{"formula": "KBe2BO3F2", "sg": "R32", "case": "under uniaxial strain of +1.6% in the [11-20] direction, other dimensions fixed", "xc": "PBEsol", "electron effective mass m* [mₑ]": 0.58}
{"formula": "CuAlSe2 (copper aluminum selenide)", "sg": "R-3m", "xc": "PBE+D3(BJ)", "electron effective mass m* [mₑ]": 0.35}
{"formula": "TaSiC2", "sg": "P3m1", "case": "at 1.5 gigapascals", "xc": "LAK", "N(E) within ~0.4 eV of E_F [states/eV per atom]": 0.266}
{"formula": "TiMoN2 (titanium molybdenum nitride)", "sg": "P-6m2", "case": "-1% isotropic strain within the (0001) plane", "xc": "PET-MAD-S 1.6 (machine-learned potential)", "strain-induced change in total energy [meV/atom]": 1.262, "direction-averaged in-plane stress σ_ip (positive for tension) [GPa]": -2.059}
{"formula": "ordered Zr0.5Ti0.5O2", "sg": "P-4m2", "case": "at 12 gigapascals", "xc": "PBEsol", "volumetric change [%]": -5.561}
{"formula": "LaY5Al2O12 (lanthanum yttrium aluminum oxide)", "sg": "Cm", "case": "[001]–[010] shear strain: +3.38%", "xc": "HSE06@PBE", "calculated E_gap [eV]": 6.10}
{"formula": "stannite Cu2ZnGeSe4", "case": "+3% isotropic strain within the (001) plane", "xc": "PBEsol", "strain along the (001) plane normal [%]": -3.845}
{"formula": "RbBe2BO3F2", "sg": "R32", "case": "-1% axial strain in the [0001] direction", "xc": "LDA", "harmonic mean of the directional hole effective masses [mₑ]": 2.538}